{"formula": "monoclinic Na3Cd2FeO6", "sg": "C2/m", "xc": "r2SCAN+U", "maximum spin moment within an atomic sphere [μB]": 2.96}
{"formula": "orthorhombic SrPdAs2", "sg": "Cmcm", "xc": "DFT-r2SCAN", "calculated bandgap [eV]": 0.00}
{"formula": "monoclinic Mn2Pd3Au4", "sg": "C2/m", "xc": "DFT-r2SCAN", "formation enthalpy [eV atom⁻¹]": -0.32}
{"formula": "monoclinic Fr4Pa3Si4O17", "sg": "C2/m", "xc": "DFT-r2SCAN", "protactinium 6d density of states at the Fermi energy per eV per protactinium atom": 0.004, "protactinium 5f density of states at the Fermi energy per eV per protactinium atom": 3.54, "silicon 3p density of states at the Fermi energy per eV per silicon atom": 0.001, "oxygen 2p density of states at the Fermi energy per eV per oxygen atom": 0.001}
{"formula": "Sc4C2S", "sg": "Cmcm", "xc": "DFT-r2SCAN", "nearest-neighbour bond length d(Sc–C) [Å]": 2.27, "nearest-neighbour bond length d(Sc–S) [Å]": 2.59}
{"formula": "CaNi12B6", "sg": "R-3m", "xc": "DFT-r2SCAN", "Ni 3d electron count per atom (filled states)": 8.8, "mean energy of the filled nickel 3d states measured from the Fermi level [eV]": -2.44, "B 2p electron count per atom (filled states)": 2.8, "mean energy of the filled boron 2p states measured from the Fermi level [eV]": -4.61}
{"formula": "monoclinic TiCoZn2", "sg": "P2_1/m", "xc": "DFT-r2SCAN", "abs(C_Q) for Co [MHz]": 18.1, "highest Co NQR frequency [MHz]": 3.75}
{"formula": "orthorhombic HfRh8Sb2", "sg": "Immm", "xc": "DFT-r2SCAN", "Hf 5d electron count per atom (filled states)": 2.8, "mean energy of the filled hafnium 5d states measured from the Fermi level [eV]": -2.92, "Rh 4d electron count per atom (filled states)": 8.3, "mean energy of the filled rhodium 4d states measured from the Fermi level [eV]": -2.56, "Sb 5s electron count per atom (filled states)": 1.5, "mean energy of the filled antimony 5s states measured from the Fermi level [eV]": -10.64}